crystal; symmetry; case; functional; remark; result
Hf3 N4 Zr1; P6̄m2; -; LDA; -; density of electronic states g(E) within roughly 0.4 eV on either side of the Fermi level 0.249 states/eV per atom
H1 In1 Rb1 Sb1; R3m; -; PBEsol0; -; calculated electronic band gap 1.93 eV
Cs2 H4 Pd1; P4₂/mnm; neutral H self-interstitial, 28-site supercell; PBEsol+SOC; -; "total spin magnetic moment of the cell 0.998 Bohr magnetons; largest local magnetic moment (spin contribution) 0.312 Bohr magnetons; magnitude of the largest atomic orbital magnetic moment 0.001 Bohr magnetons"
In6 Zr1; Fm3̄m; -; MS-B86bl; -; density of electronic states g(E) within roughly 0.4 eV on either side of the Fermi level 0.532 states/eV per atom
Al5 Co1 Ni4; C2/m; (110) slab, 7.6 Å thick layer; r2SCAN+rVV10; -; density of electronic states g(E) within roughly 0.2 eV on either side of the Fermi level 0.473 states/eV per atom
Au1 Pd1 Sn1; I4mm; (110) slab, 12.5 Å thick layer; LDA; -; work function φ 4.96 eV
Cs2Rb2Ag3AuS2Se2; P1; -; HSE06; doubtful: the cells may differ in a second way, such as a distortion that only some of them made, so their differences needn't come from the stated change; average volume per atom 39.1 Å3/atom
AlB2-type YB₂; P6/mmm; (101̄1) slab, 20.5 Å thick layer; r2SCAN+D3(BJ); -; γ_surf 2.08 J/m^2
Hf1 Ni1 Si3; Cmmm; (010) slab, 10.1 Å thick layer; PET-OMat-S (machine-learned potential); -; γ_surf 1.57 J/m^2
Ir1 O12 Rh1 Y5; C2; -; optPBE-vdW; -; net magnetization 0.05 μ_B/atom
Ni15 Sb1 Sn4; P4/mmm; -; SOGGA; doubtful: the average over energy may be far from the value at the Fermi level itself, and can even change the other way; density of electronic states g(E) within roughly 0.4 eV on either side of the Fermi level 0.669 states/eV per atom
Na2Li2RuO4; C2/m; -; r2SCAN+rVV10; not the ground state; largest local magnetic moment (spin contribution) 1.269 Bohr magnetons
Ba2 Mg1 Sn6; P3̄m1; -; HSE06; -; calculated electronic band gap 0.00 eV
Fe2Co3Pd3; P-4m2; neutral Pd vacancy (next to 4 Co, 4 Fe and 4 Pd), 32-atom cell, from the pure elements; r²SCAN; -; E_f 1.92 eV
Sb2 Se3; P2₁/m; (010) slab, 6.0 Å thick layer; PET-OMat-S (machine-learned potential); -; γ_surf 0.32 J/m^2
O1 Zr3; R3̄c; Pb atom occupying a Zr lattice site, 1 in every 24 substituted; rev-vdW-DF2; doubtful: it includes the strain energy of another functional's geometry; substitution energy 1.49 eV